Computed values

1. wurtzite gallium nitride (P63mc, #186), Mn_{Ga}-Zn_{Ga}, charge -1, spin 2, about Cs symmetry, nucleus: Ga with 4 N at 1.91 to 1.96 Å, 3.17 Å from the atom with the most spin, mean of 2 alike: DD-PBE0 on HSE06 geometries (remark: the isotropic part lacks core polarization) isotropic hf interaction constant a of ⁶⁹Ga 26.3 MHz, anisotropic part (A∥ − a_iso)/2 of the ⁶⁹Ga hyperfine interaction 1.62 MHz